Computed values

Cu$_{3}$Ni$_{5}$ (#65) | r2SCAN | ΔE$_{f}$ 0.06 eV/atom
Ga$_{4}$Cu$_{3}$PdY$_{2}$ (#115) | LDA (remark: doubtful: it includes the strain energy of another functional's geometry) | ΔE$_{f}$ -0.56 eV/atom
CaCuBr6 (R-3) | r2SCAN (remark: doubtful: it includes the strain energy of another functional's geometry) | ΔE$_{f}$ -0.92 eV/atom
ZnHgMg$_{2}$S$_{4}$ (#156) | MACE-MPA-0 (machine-learned potential) | ΔE$_{f}$ -0.93 eV/atom